Simulation summary

| Formula | Space group | Case | Method | Remark | Result |
|---|---|---|---|---|---|
| SnPd3 | No. 225 | - | DFT (LDA) | - | ΔEf -0.5 eV per atom |
| Ge3S4Te2 | P3m1 | - | r2SCAN+D3(BJ) | - | cell volume per atom 22 Å3/atom |
| TaRhNi4 | F-43m | - | DFT (r2SCAN) | - | cell volume per atom 12 Å3/atom |
| Cu8Ga | I4/mmm | - | DFT-PBEsol | - | elastic constant C33 197.3 GPa; elastic constant C44 83.18 GPa; νH 0.352; longitudinal wave velocity of the polycrystalline aggregate 5.025 km/s; polycrystalline transverse sound velocity 2.399 km/s; θD from the mean sound velocity 354.6 K |
| Zr2TiHfS8 | P-3m1 | - | rev-vdW-DF2 | - | ΔEf -1.6 eV per atom |
| BiZnSrH | No. 156 | - | DFT-PBEsol | - | minimum optical phonon frequency ω_min at the Γ point (imaginary modes negative) 98.57 1/cm |
| SO2 | No. 41 | +2% uniaxial strain along [010] | rev-vdW-DF2 | - | CBM effective mass 2.59 m₀ |
| AlPtAgTi | No. 119 | - | SOGGA11 | - | DOS near EF (about ±0.2 eV) 0.447 states/eV per atom; mean Fermi speed 2.813 10⁵ m/s |
| FeRe | No. 51 | - | PET-OMat-S (machine-learned potential) | - | Voigt–Reuss–Hill shear modulus 104.4 GPa; VRH Young's modulus 277.7 GPa; νH 0.330; longitudinal wave velocity of the polycrystalline aggregate 5.098 km/s; polycrystalline transverse sound velocity 2.569 km/s; θD from the mean sound velocity 367.6 K |
| D019 Co3Mo | - | - | PBEsol+SOC | - | DOS near EF (about ±0.2 eV) 0.803 states/eV per atom; highest spin magnetic moment among all atomic sites 0.338 Bohr magnetons; largest single-atom μ_orb (magnitude) 0.011 Bohr magnetons |
| CuAg | No. 123 | -2% uniaxial strain along [100] | DFT (r2SCAN) | doubtful | mean Fermi speed 12.20 10⁵ m/s |
| BiScNa2Se2S2 | No. 10 | - | optPBE-vdW | - | hole effective mass (harmonic mean over directions) 0.455 m₀ |